Simulation summary

| compound | space group | case | theory | result |
|---|---|---|---|---|
| La3OSc | Pm-3m | - | r²SCAN | formation energy -1.26 eV/atom |
| As2CaP2Pd2 | Immm | - | HSE | formation energy -0.55 eV/atom |
| MgCdZn2S4 | I-42m | +1.5% uniaxial strain along [110], other dimensions held | r²SCAN | lowest optical phonon at the zone centre (negative if imaginary) 77.69 cm⁻¹; mean electronic relative permittivity 4.973; long-wavelength refractive index (mean over directions) 2.230 |
| AlAs3Ga3P | Pmm2 | uniaxial strain ε = -1.5% along [010] | LDA | calculated smallest direct gap 0.962 eV |